DFT results

sX-LDA predicts that cubic TiHfCl6 (Fm-3m) has a largest atomic spin magnetic moment of 1.640 Bohr magnetons. SevenNet-l3i5 (machine-learned potential) gives monoclinic Nb3Ta8 (C2/m) ((001)-plane biaxial strain: -1%) a strain energy per atom of 1.135 meV/atom and an average in-plane stress (σxx + σyy)/2 (tensile > 0) of -1.032 GPa.